Within DFT (PBEsol), a single Bi adatom on the Rh(110) surface is found to have a d_min(adatom–Rh) at the saddle point of the lowest-energy hopping path of 2.58 Å, an adatom height at the transition state of the easiest hop, relative to the clean surface's outermost atom of 1.60 Å, a Bader charge in the transition state (TS) of the easiest hop of 0.44 e and an abs(ms) of the adatom from Hirshfeld partitioning, saddle point of the lowest-barrier hop of 0.00 μ_B.